monoclinic lithium manganese nitride Li₂Mn₄N₃ [P2₁/c] / DFT-r2SCAN / heat of formation: -0.5 eV per atom